DFT results

With HSE06, we obtain for Hg2Zn3Se2STe2 (P1) (Cm-ordered, unlike-pair fraction 54%) (remark: doubtful: it includes the strain energy of another functional's geometry) an energy relative to the Cm ordering with 46% unlike pairs of 0.949 meV per atom.

With B1WC, we obtain for SrMg3PbN4 (P1) (Cm-ordered, unlike-pair fraction 36%) (remark: doubtful: it includes the strain energy of another functional's geometry) an energy relative to the Cm ordering with 46% unlike pairs of -0.021 meV per atom.